Simulation summary

| Formula | Space group | Theory | Electrons per atom (filled shells, La 5d) | Band centre from the Fermi level (filled shells, La 5d) [eV] | Electrons per atom (filled shells, La 4f) | Band centre from the Fermi level (filled shells, La 4f) [eV] | Electrons per atom (filled shells, Ge 4s) | Band centre from the Fermi level (filled shells, Ge 4s) [eV] |
|---|---|---|---|---|---|---|---|---|
| La4GeSb2 | I-42d | r²SCAN+rVV10 | 2.1 | -2.09 | 0.1 | -1.59 | 1.4 | -7.81 |